Simulation summary

1. bare Ru(0001), reaction [C3H4F3S]* + Ru(tmm)(CO)3 → [C3H4F3S]Ru(tmm)(CO)2* + CO (Ru(tmm)(CO)3 = tricarbonyl(trimethylenemethane)ruthenium) at a full inhibitor layer of CF3C2H4SH (bound by CF3C2H4SH → C3H4SF3* + ½ H2; 5.7 per nm²), 1.57 nm² cell, gas at 10 Pa: transition-state theory on optB88-vdW//r²SCAN+rVV10 (remark: not checked against measurements; from a constrained structure, not a true saddle; its electronic state is in doubt; with estimated vibrations) log10(k/s⁻¹) from the adsorbed state at 250 °C -80.0
2. amorphous HfO2 film surface with an areal OH density of 6.7/nm², reaction O-[C4H12NSi]* + Hf(OiPr)4 → O-Hf(OiPr)3* + [C4H12NSi]OiPr (Hf(OiPr)4 = tetraisopropoxohafnium) at a full inhibitor layer of bis(dimethylamino)dimethylsilane (bound by SiMe2(NMe2)2 + H* → SiC4H12N* + C2H7N; 1.7 per nm²), 1.19 nm² periodic slab, gas held at 10 Pa: transition-state theory on optB88-vdW//r²SCAN+rVV10 (remark: not checked against measurements; crowded by its periodic images; one patch of a glass that a learned potential made; with estimated vibrations) log10(k/s⁻¹) from the adsorbed state at 250 °C -8.0
3. Cu (111), bare, reaction [C6H5N]H* + Ru(EtCp)(NC4H4) → [C6H5N]Ru(NC4H4)* + EtCpH (Ru(EtCp)(NC4H4) = (ethylcyclopentadienyl)(pyrrolyl)ruthenium) at a full inhibitor layer of aniline (bound by aniline → C6H6N* + ½ H2; 5.4 per nm²), less one molecule per cell,, 1.48 nm² periodic slab, gas held at 10 Pa: transition-state theory on rev-vdW-DF2//r²SCAN+rVV10 (remark: not checked against measurements; a lower path may exist; from a constrained structure, not a true saddle; with estimated vibrations) log10(k/s⁻¹) from the adsorbed state at 250 °C -44.2
4. amorphous Al2O3 with 7.2 OH per nm², reaction O-[C8H11O2Si]* + MoCl5 → O-MoCl4* + [C8H11O2Si]Cl at a full inhibitor layer of trimethoxy(phenyl)silane (bound by SiPh(OMe)3 + H* → SiC8H11O2* + CH4O; 1.8 per nm²), less one molecule per cell,, 1.11 nm² cell, gas at 10 Pa: transition-state theory on optB88-vdW//r²SCAN+rVV10 (remark: not checked against measurements; an unconfirmed saddle; one patch of a glass that a learned potential made; the slab has a lower form; with estimated vibrations) log10(k/s⁻¹) from the adsorbed state at 400 °C 3.5